Calculated properties

Formula & Symmetry & Case & Functional & Remark & Result \\
\hline
RbNa5As2 & Immm & +1% biaxial strain in the (010) plane & PBE0 & - & theoretical band gap 0.9 eV \\
C4H12Br4CuN2 & C2/c & pressure: 3 GPa & HSE06+D3 & - & net magnetic moment μ 0.0 μB per atom \\
BiLuC3N6 & R3 & - & HSE06 & - & theoretical direct band gap 4.026 eV; median of the energy distribution of optical transitions 7.059 eV \\
Ga4InAg2 & C2/m & - & PET-MAD-S 1.6 (machine-learned potential) & without LO-TO splitting & top zone-centre optical mode 210 cm⁻¹ \\
C24H22N2O4 & P-1 & at 1.5 GPa & LDA & doubtful & reciprocal of the direction-averaged inverse hole effective mass 1.940 m_e \\
Ni2CuAu9 & Cmmm & - & EAM (force field) & without LO-TO splitting & top zone-centre optical mode 189 cm⁻¹ \\
Sn2Al4NiY & R-3m & - & PET-OMat-S (machine-learned potential) & - & lowest zone-centre optic mode frequency (negative when imaginary) 68.01 cm⁻¹ \\
Mn2ScB6 & Immm & - & SevenNet-l3i5 (machine-learned potential) & - & lowest zone-centre optic mode frequency (negative when imaginary) 106.9 cm⁻¹ \\
Al2InP3 & C2/m & pressure: 0.5 GPa & TM & doubtful & reciprocal of the direction-averaged inverse hole effective mass 0.368 m_e \\
PS3F & Pc & biaxially strained by +3.6% in the (100) plane & revPBE0 & - & theoretical direct band gap 4.208 eV \\
Ca2MgAsN & P4/mmm & - & r²SCAN+SOC & - & volume 19 Å3/atom \\
ZnAu2Mg3 & Cmmm & - & TM & doubtful: it includes the strain energy of another functional's geometry & formation energy per atom -0.4 eV per atom \\
TaY2N3O & Immm & - & BEEF-vdW & - & reciprocal of the direction-averaged inverse hole effective mass 0.295 m_e \\
AgPd2Sr2 & C2/c & - & r2SCAN & - & lowest zone-centre optic mode frequency (negative when imaginary) 61.31 cm⁻¹ \\
Mn4CdGaC2 & P-6m2 & - & SCAN & - & net magnetic moment μ 1.3 μB per atom \\
TaNa3F8 & C2/c & biaxially strained by -1% in the (100) plane & r2SCAN & doubtful & average electron effective mass 7.71 m_e \\
PbCaSr & Pnma & +3.6% shear, axes [010] and [001] & HSE06 & - & theoretical band gap 0.7 eV \\
orthorhombic GeS & Pnma & +3.6% shear strain between [010] and [001] & r²SCAN+rVV10 & doubtful & k at 589 nm 0.395 \\
AgMg2H5 & Cmcm & - & r2SCAN & - & average electron effective mass 0.63 m_e \\
PdNi6Ge4 & P3m1 & - & PBEsol & - & volume 13 Å3/atom \\
Ag2Mn & Pnma & - & MACE-MPA-0 (machine-learned potential) & - & lowest zone-centre optic mode frequency (negative when imaginary) 53.24 cm⁻¹ \\
Ga2Pd4Mg3 & P-3m1 & biaxially strained by +1.2% in the (0001) plane & HSE12 & doubtful & strain energy Es 3.347 meV per atom \\
C2H9N4Te4P & Cc & pressure: 2.5 GPa & r²SCAN+D3(BJ) & - & volume 14 Å3/atom \\
HfAgSi2 & P4/nmm & - & HSE06 & - & stiffness matrix element C44 82.08 GPa; Poisson's ratio νH in the Hill approximation 0.254; aggregate compressional wave velocity VP 5.201 km s⁻¹; aggregate shear-wave velocity VS 2.986 km s⁻¹; Debye temperature from elastic constants 386.5 K \\